Calculated properties

formula & space group & case & functional & remark & result & lab value \\
\hline
InI & - & sheet & GGA-PBE & - & electron affinity 2.75 eV & - \\
monoclinic Ag2CeYSe4 & C2/m & neutral Ce vacancy defect, periodic cell with 32 atoms & GGA-PBEsol & - & mean outward NN displacement Δr around the defect -0.122 angstrom; displacement d_max of the most displaced host atom 1.004 angstrom & - \\
spinel magnesium thioaluminate & - & neutral Al on the Mg site, periodic cell with 28 atoms & r²SCAN & - & mean outward NN displacement Δr around the defect -0.112 angstrom; displacement d_max of the most displaced host atom 0.116 angstrom & - \\
orthorhombic CoNiSi2 & Pmm2 & (110) surface plane, slab thickness = 8.7 Å & LDA & doubtful: it includes the strain energy of another functional's geometry & surface energy σ 1.67 J/m2 & - \\
hexagonal PbFCl & P6_3/mmc & (11-20) surface plane, slab thickness = 4.3 Å & LDA & - & ionization potential (IP) 6.97 eV & - \\
orthorhombic barium metatantalate & Pbam & (100) surface plane, slab thickness = 6.1 Å & GGA-PBEsol & - & electron affinity 2.87 eV & - \\
CaLa3Sn2 & P-3m1 & - & GGA-PBEsol & doubtful: it includes the strain energy of another functional's geometry & excess enthalpy over a mechanical mixture of P63/mmc La2Sn and P63/mmc Ca2Sn 24.47 meV per atom & - \\
trigonal Zn3SSeTe & P3m1 & - & HSE06@PBE & - & calculated width of the largest electronic gap close to EF 1.093 eV; calculated occupied-unoccupied gap 1.093 eV & - \\
Hf3SSe5 & Cm & sheet, 1 layer & GGA-PBE & - & electron affinity 5.02 eV & - \\
TiTaRu2 & P4/mmm & (110) surface, 8.8 Å film & LDA & doubtful: it includes the strain energy of another functional's geometry & surface energy σ 2.83 J/m2 & - \\
orthorhombic hafnium silicate & Pmn2_1 & - & MACE-MPA-0+D3(BJ) (machine-learned potential) & - & bulk modulus K 237 GPa & - \\
orthorhombic SrCu2O3 & Pmmn & (100) surface plane, slab thickness = 6.0 Å & GGA-PBE & - & DOS near EF (about ±0.2 eV) 0.642 states/eV per atom & - \\
orthorhombic PtNiAl2 & Pmn2_1 & (100) surface plane, slab thickness = 6.2 Å & r²SCAN & - & vacuum work function 4.78 eV & - \\
rhombohedral Sc2InAlO6 & R3 & Ge incorporated on the Al sublattice, site fraction 1/4 & LDA & - & lattice parameter a 5.197 angstrom; cell length c 13.81 angstrom; average distance from the dopant site to its 6 nearest neighbors 1.924 angstrom; relative change in mean atomic volume 1.080 % & - \\
Nb2VSn & Ama2 & (010) surface, 7.3 Å film & LDA & - & DOS near EF (about ±0.2 eV) 1.155 states/eV per atom & - \\
monoclinic CoCu2 & C2/m & (100) surface plane, slab thickness = 6.1 Å & GGA-PBEsol & - & net magnetic moment μ 0.51 μ_B/atom & - \\
M'-yttrium tantalate & - & (010) surface plane, slab thickness = 16.3 Å & PBE0@PBE & - & ionization potential (IP) 9.23 eV & - \\
AuCu & P-6m2 & (11-20) surface, 8.6 Å film & PBEsol+D3(BJ) & doubtful: it includes the strain energy of another functional's geometry & surface energy σ 2.32 J/m2 & - \\
orthorhombic La2PtAu & Amm2 & - & optB88-vdW & - & DOS near EF (about ±0.2 eV) 0.825 states/eV per atom; average band velocity magnitude at EF 4.671 10⁵ m/s & - \\
aluminum antimonide & - & - & GGA-PBE & doubtful & ε∞ (isotropic average) 12.15 & electronic permittivity = 10.2 (cubic) \\
orthorhombic ZrTiSi4 & Amm2 & neutral Si vacancy defect (site 2 of 4), 30-atom supercell, elemental reference states & PET-OMAD-S (machine-learned potential) & - & formation energy 1.15 eV & - \\
alpha-quartz GeO2 & P3121 & (0001) surface, 7.7 Å film & GGA-PBE & - & nearest-neighbor distance averaged over all atoms 1.784 angstrom; film thickness measured between the outermost atomic centers 5.626 angstrom; minimum distance between any two atoms 1.757 angstrom & - \\
tetragonal thorium disilicide & I4_1/amd & La incorporated on the Th sublattice, with 10% lanthanum & r²SCAN & - & lattice parameter a 4.136 angstrom; cell length c 14.48 angstrom; average distance from the dopant site to its 12 nearest neighbors 3.188 angstrom; relative change in mean atomic volume 0.556 % & - \\
trigonal Ga4Al2As5Sb & P3m1 & Ge incorporated on the As sublattice (site 2 of 5), site fraction 1/15 & SevenNet-l3i5 (machine-learned potential) & - & energy of substitution 1.06 eV & - \\